DFT results

compound & space group & system & theory & result \\
\hline
HfZrCo4 & F-43m & 1 + 1 superlattice & vdW-DF2 & atomic volume 14.4 A^3/atom \\
tetragonal La₂MnCoGe₂ & P4̄m2, No. 115 & - & SevenNet-l3i5 (machine-learned potential) & second-order elastic constant C44 9.18 GPa; maximum phonon frequency at Γ (simulation cell) 226.4 1/cm \\